Computed values

According to PBEsol ΔSCF on r2SCAN+rVV10 geometries, a surface W atom (bonded to 10 W, and to Ru of the adsorbate; level with the adsorbate-free surface's top heavy atom; one of 2 alike) beside intact adsorbed RuCp2 on bare W(110) surface (θ = 0.88 nm⁻²) (remark: its lab check passed, but had no case like this; partly dissociated, with a bond stretched by over 18%) has a W 4f7/2 binding energy (referenced to the Fermi level, calibrated to one measured line) of 31.26 eV and a tungsten 4f7/2 core-electron binding energy shift (ΔCEBE) from the same level in the substrate of -0.13 eV.